Calculated properties

Task: estimate the transition-state theory on r2SCAN+rVV10 result for the reaction CH3O3S* → CH3* + O3S* at a full inhibitor layer of methanesulfonic acid (bound by MeSO3H → CH3SO3* + ½ H2; 5.7 per nm²) on bare Ru(0001) (1.57 nm² cell) (remark: this method missed its lab check on layers' densities and losses; a product that is written as adsorbed lies loose; faster ways of decomposing weren't searched; the product can fall back, so it assumes a further step that takes 1 s; the products may lie far above their lowest places).
Answer: log10 of the net rate per site in s⁻¹ at 150 °C, for this reaction in the absence of competing ones -14.0, log10 of the net rate per site in s⁻¹ at 250 °C, for this reaction in the absence of competing ones -11.3, log10 of the net rate per site in s⁻¹ at 350 °C, for this reaction in the absence of competing ones -9.5 and log10 of the net rate per site in s⁻¹ at 450 °C, for this reaction in the absence of competing ones -8.2

Task: estimate the transition-state theory on HSE06-D3(BJ)//r2SCAN+rVV10 result for the reaction O-H* + RuO4 → O-RuO3(OH)* at a full inhibitor layer of (dimethylamino)trimethylsilane (bound by SiMe3(NMe2) + H* → SiC3H9* + C2H7N; 2.8 per nm²) on a-SiO<sub>2</sub> (4.1 OH/nm²) (surface cell area 1.45 nm², p = 10 Pa) (remark: not checked against measurements; one patch of a glass that a learned potential made; the product can fall back, so it assumes a further step that takes 1 s; the slab has a lower form; with estimated vibrations).
Answer: log10 of the net rate per site in s⁻¹ at 150 °C, for this reaction in the absence of competing ones -30.5, log10 of the net rate per site in s⁻¹ at 250 °C, for this reaction in the absence of competing ones -27.0 and log10 of the net rate per site in s⁻¹ at 350 °C, for this reaction in the absence of competing ones -24.6

Task: estimate the transition-state theory on optB88-vdW//r2SCAN+rVV10 result for the reaction Mo(PhEt)2 → C16H19Mo* + H* (by C-H scission; Mo(PhEt)2 = bis(ethylbenzene)molybdenum) on bare molybdenum(110) (surface cell area 1.12 nm², p = 10 Pa) (remark: r2SCAN+rVV10 missed its lab check on sticking probabilities; a lower path may exist; a structure isn't fully relaxed; crowded by its periodic images; the adsorbed molecule has a nearly broken bond).
Answer: log10 of the net rate per site in s⁻¹ at 150 °C, for this reaction in the absence of competing ones 4.2, log10 of the net rate per site in s⁻¹ at 250 °C, for this reaction in the absence of competing ones 4.1, log10 of the net rate per site in s⁻¹ at 350 °C, for this reaction in the absence of competing ones 4.1 and log10 of the net rate per site in s⁻¹ at 450 °C, for this reaction in the absence of competing ones 4.0

Task: estimate the transition-state theory on ωB97M-V//r2SCAN+rVV10 result for the reaction ZrCl4 → ZrCl3* + Cl* on amorphous Si3N4 with 4.3 NH2 and 4.3 NH per nm² (1.16 nm² cell, gas at 10 Pa) (remark: r2SCAN+rVV10 missed its lab check on sticking probabilities; its edge-sharing tetrahedra may be unusually reactive; one patch of a glass that a learned potential made; other bonds change too; the product can fall back, so it assumes a further step that takes 1 s; the slab has a lower form; with estimated vibrations).
Answer: log10 of the net rate per site in s⁻¹ at 150 °C, for this reaction in the absence of competing ones -4.0, log10 of the net rate per site in s⁻¹ at 250 °C, for this reaction in the absence of competing ones -2.0, log10 of the net rate per site in s⁻¹ at 350 °C, for this reaction in the absence of competing ones -1.7 and log10 of the net rate per site in s⁻¹ at 450 °C, for this reaction in the absence of competing ones -1.6

Q: What does transition-state theory on optB88-vdW//r2SCAN+rVV10 give for the reaction [C8H20NSi]* + HfCl4 → Cl* + [C8H20NSi]HfCl3* at a full inhibitor layer of butyl(dimethylamino)dimethylsilane (bound by SiMe2(nBu)(NMe2) → SiC8H20N* + ½ H2; 2.0 per nm²), less one molecule per cell, on bare tungsten(110) (surface cell area 1.48 nm², p = 10 Pa) (remark: not checked against measurements; from a constrained structure, not a true saddle; the product can fall back, so it assumes a further step that takes 1 s; with estimated vibrations)?
A: The log10 of the net rate per site in s⁻¹ at 150 °C, for this reaction in the absence of competing ones is -17.1, the log10 of the net rate per site in s⁻¹ at 250 °C, for this reaction in the absence of competing ones is -16.5 and the log10 of the net rate per site in s⁻¹ at 350 °C, for this reaction in the absence of competing ones is -16.0.

Q: What does transition-state theory on rev-vdW-DF2//r2SCAN+rVV10 give for the reaction MoCl5 → MoCl4* + Cl* at a full inhibitor layer of butylphosphonic acid (bound by BuPO3H2 → PC4H10O3* + H*; 3.8 per nm²), less one molecule per cell, on clean C54-TiSi<sub>2</sub>(001) (surface cell area 1.57 nm², p = 10 Pa) (remark: not checked against measurements; an unconfirmed saddle; other bonds change too; the adsorbed precursor is ionized, so this holds only at about one per cell; the slab has a lower form; with estimated vibrations)?
A: The log10 of the net rate per site in s⁻¹ at 250 °C, for this reaction in the absence of competing ones is 4.1, the log10 of the net rate per site in s⁻¹ at 400 °C, for this reaction in the absence of competing ones is 4.1 and the log10 of the net rate per site in s⁻¹ at 550 °C, for this reaction in the absence of competing ones is 4.0.

Task: estimate the transition-state theory on r2SCAN+rVV10 result for the reaction [C5H7O2]* + Ta(NMe2)5 → NMe2* + [C5H7O2]Ta(NMe2)4* (Ta(NMe2)5 = pentakis(dimethylamido)tantalum) at a full inhibitor layer of acetylacetone (enol) (bound by Hacac → C5H7O2* + ½ H2; 2.7 per nm²), less one molecule per cell, on bare Cu(111) (1.48 nm² cell, gas at 10 Pa) (remark: not checked against measurements; a product has no bond to the surface, and might desorb; from a constrained structure, not a true saddle; with estimated vibrations).
Answer: log10 of the net rate per site in s⁻¹ at 150 °C, for this reaction in the absence of competing ones -0.1, log10 of the net rate per site in s⁻¹ at 250 °C, for this reaction in the absence of competing ones -0.5 and log10 of the net rate per site in s⁻¹ at 350 °C, for this reaction in the absence of competing ones -0.7

Q: What does transition-state theory on r2SCAN+rVV10 give for the reaction C6H6N* + H* → aniline at a full inhibitor layer of aniline (bound by aniline + OH* → C6H6N* + H2O; 3.6 per nm²) on wurtzite-structure (B4) CoO(0001) with 5.7 bridging OH per nm², standing in for the native oxide of cobalt (supercell area of 1.40 nm²) (remark: this method missed its lab check on layers' densities and losses; a lower path may exist; other bonds change too)?
A: The log10 of the net rate per site in s⁻¹ at 150 °C, for this reaction in the absence of competing ones is -4.8, the log10 of the net rate per site in s⁻¹ at 250 °C, for this reaction in the absence of competing ones is -0.4, the log10 of the net rate per site in s⁻¹ at 350 °C, for this reaction in the absence of competing ones is 2.5 and the log10 of the net rate per site in s⁻¹ at 450 °C, for this reaction in the absence of competing ones is 4.6.

Q: What does transition-state theory on optB88-vdW//r2SCAN+rVV10 give for the reaction Mo(MeCp)(CO)2(NO) → Mo(MeCp)(CO)(NO)* + CO (Mo(MeCp)(CO)2(NO) = dicarbonyl(methylcyclopentadienyl)(nitrosyl)molybdenum) on Cu<sub>2</sub>O(100) with 5.6 bridging OH per 100 Å² (model for the native oxide on copper) (surface cell area 1.43 nm², p = 10 Pa) (remark: r2SCAN+rVV10 missed its lab check on sticking probabilities; with estimated vibrations)?
A: The log10 of the net rate per site in s⁻¹ at 150 °C, for this reaction in the absence of competing ones is -9.1, the log10 of the net rate per site in s⁻¹ at 250 °C, for this reaction in the absence of competing ones is -7.8, the log10 of the net rate per site in s⁻¹ at 350 °C, for this reaction in the absence of competing ones is -6.8 and the log10 of the net rate per site in s⁻¹ at 450 °C, for this reaction in the absence of competing ones is -6.1.

Q: What does transition-state theory on optB88-vdW//r2SCAN+rVV10 give for the reaction O-H* + MoO2Cl2 → O-MoOCl2(OH)* on hydroxylated monoclinic ZrO2(-111), with 4.5 bridging OH per nm² (1.33 nm² cell, gas at 10 Pa) (remark: r2SCAN+rVV10 missed its lab check on sticking probabilities; includes a rearrangement of the surface; the product can fall back, so it assumes a further step that takes 1 s; with estimated vibrations)?
A: The log10 of the net rate per site in s⁻¹ at 150 °C, for this reaction in the absence of competing ones is -1.4, the log10 of the net rate per site in s⁻¹ at 250 °C, for this reaction in the absence of competing ones is -1.1, the log10 of the net rate per site in s⁻¹ at 350 °C, for this reaction in the absence of competing ones is -1.1 and the log10 of the net rate per site in s⁻¹ at 450 °C, for this reaction in the absence of competing ones is -1.0.

Q: What does transition-state theory on HSE06-D3(BJ)//r2SCAN+rVV10 give for the reaction O-H* + Hf(NEtMe)4 → O-Hf(NEtMe)3* + HNEtMe (Hf(NEtMe)4 = tetrakis(ethylmethylamido)hafnium) at a full inhibitor layer of butanethiol (bound by BuSH + OH* → C4H9S* + H2O; 3.3 per nm²), less one molecule per cell, on a-HfO<sub>2</sub> (6.7 OH/nm²) (surface cell area 1.19 nm², p = 10 Pa) (remark: not checked against measurements; one patch of a glass that a learned potential made; with estimated vibrations)?
A: The log10 of the net rate per site in s⁻¹ at 150 °C, for this reaction in the absence of competing ones is 4.1, the log10 of the net rate per site in s⁻¹ at 250 °C, for this reaction in the absence of competing ones is 3.8 and the log10 of the net rate per site in s⁻¹ at 350 °C, for this reaction in the absence of competing ones is 2.5.

Q: What does transition-state theory on rev-vdW-DF2//r2SCAN+rVV10 give for the reaction RuCp2 → C10H9Ru* + H* (by C-H scission, on the surface's metal atoms; RuCp2 = bis(cyclopentadienyl)ruthenium) at a full inhibitor layer of trimethoxy(propyl)silane (bound by Si(nPr)(OMe)3 → SiC5H13O2* + CH3O*; 1.7 per nm²), less one molecule per cell, on bare (100) face of TiN (surface cell area 1.78 nm², p = 10 Pa) (remark: not checked against measurements; assumes that the H is carried off; from a constrained structure, not a true saddle; other bonds change too; with estimated vibrations)?
A: The log10 of the net rate per site in s⁻¹ at 150 °C, for this reaction in the absence of competing ones is 0.7, the log10 of the net rate per site in s⁻¹ at 250 °C, for this reaction in the absence of competing ones is 0.8 and the log10 of the net rate per site in s⁻¹ at 350 °C, for this reaction in the absence of competing ones is 0.9.

Q: What does transition-state theory on r2SCAN+rVV10 give for the reaction O-H* + Si2H6 → O-SiH2(SiH3)* + H2 on a-Si<sub>2</sub>N<sub>2</sub>O with NH<sub>2</sub>, OH and NH surface densities of 1.7, 3.4 and 3.4 nm⁻² (surface cell area 1.18 nm², p = 10 Pa) (remark: this method missed its lab check on sticking probabilities; its edge-sharing tetrahedra may be unusually reactive; one patch of a glass that a learned potential made; the slab has a lower form)?
A: The log10 of the net rate per site in s⁻¹ at 150 °C, for this reaction in the absence of competing ones is -10.5, the log10 of the net rate per site in s⁻¹ at 250 °C, for this reaction in the absence of competing ones is -8.4, the log10 of the net rate per site in s⁻¹ at 350 °C, for this reaction in the absence of competing ones is -6.9 and the log10 of the net rate per site in s⁻¹ at 450 °C, for this reaction in the absence of competing ones is -5.9.

Q: What does transition-state theory on ωB97M-V//r2SCAN+rVV10 give for the reaction O-H* + HfCp(OMe)3 → O-Hf(OMe)3* + CpH (HfCp(OMe)3 = (cyclopentadienyl)trimethoxohafnium) on a-Ta<sub>2</sub>O<sub>5</sub> (4.7 OH/nm²) (surface cell area 1.27 nm², p = 10 Pa) (remark: r2SCAN+rVV10 missed its lab check on sticking probabilities; includes a rearrangement of the surface; one patch of a glass that a learned potential made; the slab has a lower form; with estimated vibrations)?
A: The log10 of the net rate per site in s⁻¹ at 150 °C, for this reaction in the absence of competing ones is -1.2, the log10 of the net rate per site in s⁻¹ at 250 °C, for this reaction in the absence of competing ones is 1.7, the log10 of the net rate per site in s⁻¹ at 350 °C, for this reaction in the absence of competing ones is 2.2 and the log10 of the net rate per site in s⁻¹ at 450 °C, for this reaction in the absence of competing ones is 1.1.

Task: estimate the transition-state theory on ωB97M-V//r2SCAN+rVV10 result for the reaction [C2F3O2]* + Mo(CO)6 → [C2F3O2]Mo(CO)5* + CO at a full inhibitor layer of CF3COOH (bound by CF3COOH + OH* → C2O2F3* + H2O; 3.6 per nm²), less one molecule per cell, on a-Al<sub>2</sub>O<sub>3</sub> (7.2 OH/nm²) (surface cell area 1.11 nm², p = 10 Pa) (remark: not checked against measurements; one patch of a glass that a learned potential made; the slab has a lower form; with estimated vibrations).
Answer: log10 of the net rate per site in s⁻¹ at 150 °C, for this reaction in the absence of competing ones -4.9, log10 of the net rate per site in s⁻¹ at 250 °C, for this reaction in the absence of competing ones -3.6 and log10 of the net rate per site in s⁻¹ at 350 °C, for this reaction in the absence of competing ones -3.0

Q: What does transition-state theory on rev-vdW-DF2//r2SCAN+rVV10 give for the reaction Mo(NtBu)2(NMe2)2 → Mo(NtBu)2(NMe2)* + NMe2* (Mo(NtBu)2(NMe2)2 = bis(tert-butylimido)bis(dimethylamido)molybdenum) on amorphous MoO<sub>3</sub> with an OH density of 4.1 nm⁻², as a model of native Mo oxide (surface cell area 1.46 nm², p = 10 Pa) (remark: this method missed its lab check on sticking probabilities; an electron probably moves on adsorption; from a constrained structure, not a true saddle; one patch of a glass that a learned potential made; the adsorbed molecule is an ion; the product can fall back, so it assumes a further step that takes 1 s; with estimated vibrations)?
A: The log10 of the net rate per site in s⁻¹ at 150 °C, for this reaction in the absence of competing ones is -1.5, the log10 of the net rate per site in s⁻¹ at 250 °C, for this reaction in the absence of competing ones is -5.0, the log10 of the net rate per site in s⁻¹ at 350 °C, for this reaction in the absence of competing ones is -7.3 and the log10 of the net rate per site in s⁻¹ at 450 °C, for this reaction in the absence of competing ones is -9.0.

Q: What does transition-state theory on ωB97M-V//r2SCAN+rVV10 give for the reaction O-H* + Ru(dmbd)(CO)3 → O-Ru(CO)3(dmbd·H)* (Ru(dmbd)(CO)3 = tricarbonyl(2,3-dimethylbutadiene)ruthenium) on amorphous TiO2 with 4.1 OH per nm² (1.46 nm² cell, gas at 10 Pa) (remark: r2SCAN+rVV10 missed its lab check on sticking probabilities; a lower path may exist; its electronic state is in doubt; one patch of a glass that a learned potential made; the product can fall back, so it assumes a further step that takes 1 s)?
A: The log10 of the net rate per site in s⁻¹ at 150 °C, for this reaction in the absence of competing ones is -7.1, the log10 of the net rate per site in s⁻¹ at 250 °C, for this reaction in the absence of competing ones is -8.6, the log10 of the net rate per site in s⁻¹ at 350 °C, for this reaction in the absence of competing ones is -9.7 and the log10 of the net rate per site in s⁻¹ at 450 °C, for this reaction in the absence of competing ones is -10.4.

Task: estimate the transition-state theory on HSE06-D3(BJ)//r2SCAN+rVV10 result for the reaction N-H* + MoOCl4 → N-MoOCl3* + HCl on AlN(0001), with NH2 on three in four of the top Al atoms and NH3 on the rest (1.00 nm² cell, gas at 10 Pa) (remark: r2SCAN+rVV10 missed its lab check on sticking probabilities; an electron probably moves on adsorption; its electronic state is in doubt; other bonds change too; the adsorbed by-product has given its proton to another atom; the adsorbed molecule is an ion; the polar slab has an unscreened field).
Answer: log10 of the net rate per site in s⁻¹ at 150 °C, for this reaction in the absence of competing ones -0.1, log10 of the net rate per site in s⁻¹ at 250 °C, for this reaction in the absence of competing ones -0.3, log10 of the net rate per site in s⁻¹ at 350 °C, for this reaction in the absence of competing ones -0.4 and log10 of the net rate per site in s⁻¹ at 450 °C, for this reaction in the absence of competing ones -0.5